First-principles data

RuCuO4 in Pnc2, neutral Cu-on-Ru antisite, 24-atom cell, from the pure elements | AM05 (remark: doubtful: it includes the strain energy of another functional's geometry) | E_form: 3.59 eV
GeSi5 in P2/c, (001) surface, 16.4 Å film, hydrogen-capped | PBEsol (remark: doubtful: the cell's symmetry or starting geometry may have kept it from a lower structure) | CBM depth below vacuum: 4.05 eV
BaRhIrSn2 in I-4m2, (100) surface, 6.7 Å film | HSE06 | workfunction: 3.50 eV
Sc₁₀Ge₄N₃ in I4/mmm, No. 139, V_N⁰ center (site 1 of 2), 34-atom supercell, referenced to the pure elements | PET-OMat-S (machine-learned potential) | E_form: 4.38 eV
(110) AlGa₂InO₆ surface in C2/c, No. 15, 13.0 Å thick film | sX-LDA | calculated minimum direct band gap: 3.507 eV
Ca2Hf3O8 in C2/m, (100) surface, 15.7 Å film | HSEsol | CBM depth below vacuum: 0.58 eV
CrS2 in R3m, sheet, 2 layers | r²SCAN+D3(BJ) | IP: 5.79 eV
CoBa₃C₄ in P1̄, No. 2 | WC | density of states within about 0.4 eV of the Fermi energy: 0.492 states/eV per atom